Calculated properties

Formula, Symmetry, System, Theory, Remark, Result
the aqueous equilibrium [Au(HSO4)(H2O)] ⇌ [Au(SO4)(H2O)]⁻ + H⁺, -, "ligand, in any protonation state: sulfate", r²SCAN-D4/SMD//B3LYP-D4 with no outer waters and a literature proton hydration energy, the same calculation in ωB97M-V/SMD missed its lab check; the method's mean absolute error on like measurements is 4.0 log units, pKa at 25 °C -2.3
amorphous SiO2 with 4.1 OH per nm², -, "reaction O-H* + O-PO(OMe)2* → (O)2PO(OMe)* + MeOH (later ligand exchange; following O-H* + PO(OMe)3 → O-PO(OMe)2* + MeOH; the grafted P is bonded to one O of the surface), 1.45 nm² cell", r²SCAN+rVV10, one patch of a glass that a learned potential made, "highest occupied level of the slab (before the step, relative to vacuum) -7.75 eV; lowest unoccupied level of the slab (before the step, relative to vacuum) -1.61 eV; change in the cell's outward dipole (at the transition state, from the surface before the step) 0.04 e Å"
aqueous cleavage of the Ti-N bond of Ti(NH2)3-NHTi(NH2)3 (a cluster model of a nitrogen-rich nitride of Ti) by water, -, "+3 explicit H2O, pure H2O, hydrolysis", ωB97M-V/SMD//B3LYP-D4, "this method missed its lab check; includes the metal's uptake of water; the metal may hold too few waters; forms with a further bridge, which can be much lower, were left out", "Gibbs energy of the reactant complex relative to the separated reactants (25 °C) -389.3 kJ/mol; Gibbs energy of the transition state relative to the separated reactants (Ti-N breaks, 25 °C) -359.4 kJ/mol"
Sb2Te3 (antimony telluride), -, "antimony recoil atom, tetradymite structure, primary knock-on with 6 Te bonds, 140 atoms at 0 K, r2SCAN+rVV10 cell, initial momentum along [-0.07 1 -0.93 -0.04], 44° from the nearest bonded neighbour, 2.0 Å impact parameter on the Sb atom 3.8 Å ahead", r²SCAN molecular dynamics, -, greatest kinetic energy of any other atom (after a recoil of 6.91 eV) 1.4 eV; greatest kinetic energy of any other atom (after a recoil of 8.29 eV) 1.6 eV; greatest kinetic energy of any other atom (after a recoil of 9.09 eV) 1.7 eV; greatest kinetic energy of any other atom (after a recoil of 9.95 eV) 1.8 eV
the gas-phase abstraction Si(CH3)3(N(CH3)2) + NH2 → Si(CH3)3(N(CH2)(CH3)) + NH3, -, -, transition-state theory with Eckart tunneling on ωB97M-V//ωB97X-D3(BJ), -, "log10 of the rate constant in cm³ molecule⁻¹ s⁻¹ (100 °C, high-pressure limit) -14.9; log10 of the rate constant in cm³ molecule⁻¹ s⁻¹ (200 °C, high-pressure limit) -14.6; log10 of the rate constant in cm³ molecule⁻¹ s⁻¹ (300 °C, high-pressure limit) -14.4; log10 of the rate constant in cm³ molecule⁻¹ s⁻¹ (400 °C, high-pressure limit) -14.2"
amorphous InGaZnO_x (In/Ga/Zn molar ratio 2/1/2), -, "In atom (with a share of the trapped electrons; neighbours O at 2.20, 2.21, 2.28, 2.36 and 2.38 Å; nearest metal In at 2.85 Å; 2.12 Å from the defect) at an O vacancy holding one H (charge -1; as H on metal; the missing O was bonded to 2 In and 2 Zn; nearest metals In at 2.0 Å, Zn at 2.0 Å, In at 2.1 Å, Zn at 2.3 Å and Ga at 3.4 Å)", r²SCAN ΔSCF, "not checked against measurements; a learned potential made the glass; it may ionize in a larger cell; metals trap two of the electrons, and in HSE06 such forms are almost never as stable as charge +1; without the cell's charged background, about 0.2 eV higher per unit of positive charge", core-level In 3d binding-energy shift (relative to its element's mean in the defect-free film) -0.36 eV
In–Sb bond oxidation in In(OH)2(H2O)-SbH2 (InSb cluster model) by aqueous Br2, -, "stepwise oxidative pathway, 1 M etchant, 3 added explicit waters", r²SCAN-D4/SMD//B3LYP-D4, this method missed its lab check; includes the metal's uptake of water; the metal may hold too few waters, "Gibbs energy of the first intermediate relative to the separated reactants (with the bond whole and no new group other than water on the metal after the oxidant has split, 25 °C) -181.1 kJ/mol; Gibbs energy of the second intermediate relative to the separated reactants (with the bond whole and no new group other than water on the metal after the oxidant has split, 25 °C) -205.3 kJ/mol; Gibbs energy of the third transition state relative to the separated reactants (In-Sb breaks, 25 °C) -174.8 kJ/mol; Gibbs energy of the product complex relative to the separated reactants (25 °C) -281.4 kJ/mol"
"O-deficient, Ca-doped monoclinic Hf0.75Zr0.25O2 (P21/c), 3.12% of cation sites holding Ca and 1.56% of O sites empty for charge neutrality", -, "no applied stress, one SQS realization with cell contents Hf23Zr8CaO63", r²SCAN+rVV10, -, mean Born effective charge of Ca 2.53 e; mean Born effective charge of Hf 5.13 e; mean Born effective charge of Zr 5.19 e; mean Born effective charge of O -2.57 e
appearance of F⁺ from gaseous TaF4(NiPr2) under electron impact (co-products: TaF3(NiPr2) + 2 e⁻), -, -, r²SCAN-D4//ωB97X-D3(BJ), not checked against measurements, thermochemical threshold energy at 0 K 23.62 eV
AlN (aluminum nitride), -, "yttrium-titanium pair (Y_Al–Ti_Al), charge 0, spin 1/2, about Cs symmetry, nucleus: Y with 5 N at 2.16 to 2.90 Å, part of the defect, 3.14 Å from the atom with the most spin", PBEsol on HSE06 geometries, -, net spin on the atom (in its Voronoi cell) 0.052 electrons
Si (silicon), -, "copper-germanium pair (Cu_i–Ge_Si), charge 0, spin 1/2, about C2v symmetry, nucleus: Si with 4 Si at 2.35 Å, 4.77 Å from the atom with the most spin, mean of 2 alike", HSE06, probably depends on the cell's size; the isotropic part lacks core polarization, isotropic ²⁹Si hyperfine coupling a -69.5 MHz; axial ²⁹Si hyperfine coupling b (A∥ = a + 2b) -2.19 MHz
monoclinic hafnium oxide, -, "zirconium-lanthanum pair (Zr_Hf–La_Hf), charge 0, spin 1/2, about C1 symmetry, nucleus: O with 2 Hf at 2.04 to 2.10 Å, 1 O at 2.09 Å and 1 La at 2.36 Å, with the most spin", r²SCAN on HSE06 geometries, -, quadrupole coupling eQVzz/h of ¹⁷O -7.39 MHz; net spin on the atom (in its Voronoi cell) 0.461 electrons
HfZrO4 (HZO), "Pc, no. 7", "titanium-gallium pair (Ti_Hf–Ga_Hf), polar orthorhombic phase, Hf and Zr in alternate (001) planes, charge 0, spin 1/2, about C1 symmetry, nucleus: Ti with 7 O at 1.85 to 2.38 Å, part of the defect, 1.85 Å from the atom with the most spin", PBEsol on HSE06 geometries, "not checked against measurements; a lower, rearranged state exists; the sign means little, as η is near 1", quadrupole coupling eQVzz/h of ⁴⁷Ti -41.3 MHz
otherwise clean Ge(001)-2×1, -, "reaction PHC(CH3)3* → PC(CH3)3* + H* (decomposition of an adsorbed fragment; the group's H moves to a surface Ge atom that is bonded to its site, and its P atom bonds to a surface Ge atom that is bonded to its site) at neighbouring atoms of two dimers in one row (Ge-PHC(CH3)3 and Ge-H), 2.56 nm² cell", transition-state theory on HSE06-D3(BJ)//r²SCAN+rVV10, r2SCAN+rVV10 missed its lab check on barriers, log10 of the rate constant of crossing the barrier in s⁻¹ (300 °C) 5.2; log10 of the rate constant of crossing the barrier in s⁻¹ (400 °C) 6.4; log10 of the rate constant of crossing the barrier in s⁻¹ (500 °C) 7.2
amorphous InGaZnO_x (In/Ga/Zn molar ratio 1/2/1), -, "O atom (bonded to 1 In and 2 Ga at 1.85 to 2.16 Å), defect-free quenched configuration #7", r²SCAN, such values missed their lab check; a learned potential made the glass, quadrupole coupling C_Q of ¹⁷O 5.75 MHz; field-gradient asymmetry η 0.38
clean Si0.5Ge0.5(100)-p(2×2) with buckled dimers, -, "Si atom (bonded to 2 N and 2 C) of intact adsorbed SiMe2(NMe2)2, surface coverage 0.82 nm⁻²", r²SCAN+rVV10, "one random arrangement of the alloy; at best metastable, as a reacted form is lower", shortest bond length Si-N 1.72 Å; longest bond length Si-N 1.88 Å; bond length Si-C 1.85 Å; height above the adsorbate-free surface's top heavy atom 2.5 Å
amorphous Al2O3 film on amorphous InGaZnO4, -, Zn atom (bonded to 5 O at 1.94 to 2.29 Å; 3.4 Å from the defect's centre; 0.5 Å into the amorphous InGaZnO4 from the interface) at C on O's site with added H (charge +5; 2.7 Å into the amorphous InGaZnO4 from the interface) in a stack, HSE06, one small model of the interface; includes a wider rearrangement of the stack; atoms move off their sites, intrinsic-atomic-orbital (IAO) charge of Zn (ground state) 1.56 e
α-alumina, "R-3c, no. 167", "bismuth atom occupying an aluminum lattice site, charge -1, spin 1/2, about C3 symmetry, nucleus: Al with 6 O at 1.80 to 1.99 Å, 3.92 Å from the atom with the most spin, mean of 3 alike", DD-PBE0 on HSE06 geometries, -, quadrupole coupling eQVzz/h of ²⁷Al -5.27 MHz; net spin on the atom (in its Voronoi cell) 0.002 electrons
amorphous InGaZnO_x (In/Ga/Zn molar ratio 2/1/1), -, "O atom (bonded to 1 In, 1 Ga and 2 Zn; 3.67 Å from the defect) at an O vacancy with one H 3.1 Å away (charge -1; as H on metal; the missing O was bonded to 1 Ga and 2 Zn; the metals nearest to the vacant site are Zn at 1.6 Å, Ga at 1.6 Å, Zn at 2.2 Å, Zn at 2.6 Å and In at 3.3 Å)", HSE06 on r²SCAN geometries, "such values missed their lab check; a learned potential made the glass; the structure isn't a minimum in HSE06; it may ionize in a larger cell; metals trap two of the electrons, and in HSE06 such forms are almost never as stable as charge +1", quadrupole coupling C_Q of ¹⁷O -3.68 MHz
gaseous RhF(CO)2, -, name: dicarbonylfluororhodium, binary-encounter-Bethe (BEB) theory on G0W0 levels//ωB97X-D3(BJ), not checked against measurements, total electron-impact ionization cross section at 70 eV 12.4 Å²; total electron-impact ionization cross section at 100 eV 12.7 Å²; total electron-impact ionization cross section at 200 eV 11.0 Å²; total electron-impact ionization cross section at 500 eV 6.96 Å²; total electron-impact ionization cross section at 1000 eV 4.35 Å²
gas-phase dissociation Pd(OH)(Me-amd)⁻ → Pd(Me-amd)⁻ (rearranged) + OH, -, "Me-amd: N,N'-dimethylacetamidinato", ωB97M-V//ωB97X-D3(BJ), not checked against measurements, dissociation energy at 0 K 3.09 eV
single Mo adatom on the Si-terminated C11b MoSi2(101) surface, -, "bulk-terminated, minimum-surface-energy termination", PBEsol + transition-state theory with r²SCAN vibrations, the same calculation in r2SCAN missed its lab check on pure metals' adatoms; a lower path may exist; this ideal face wouldn't be stable in equilibrium; may not be converged with the cell's size, "log10 of the surface mass-transport diffusivity δD in cm³/s at 100 °C (across [010], stoichiometric crystal) -58.5; log10 of the surface mass-transport diffusivity δD in cm³/s at 300 °C (across [010], stoichiometric crystal) -40.9; log10 of the surface mass-transport diffusivity δD in cm³/s at 400 °C (across [010], stoichiometric crystal) -36.1"
amorphous InGaZnO_x (In/Ga/Zn molar ratio 5/1/3), -, "O atom (neighbours In at 2.05 Å (which has 5 O), Zn at 2.05 Å (4 O), Zn at 2.06 Å (4 O), In at 2.16 Å (5 O); 2.5 Å from the defect) at an O vacancy (charge +2; the missing O was bonded to 2 In and 2 Zn; nearest metals In at 2.3 Å, In at 2.5 Å, Zn at 2.5 Å, Zn at 2.7 Å and Zn at 2.8 Å)", LAK ΔSCF on r²SCAN geometries, "not checked against measurements; a learned potential made the glass; includes a lasting rearrangement of the glass; without the cell's charged background, about 0.2 eV higher per unit of positive charge", core-level O 1s binding-energy shift (relative to its element's mean in the defect-free film) 0.87 eV
cubic Ru (ruthenium), "Fm-3m, no. 225", under [210] uniaxial tensile stress, RPBE, -, true tensile stress (at 1% tensile strain) 3.78 GPa; true tensile stress (at 2.5% tensile strain) 9.03 GPa; true tensile stress (at 5% tensile strain) 17.2 GPa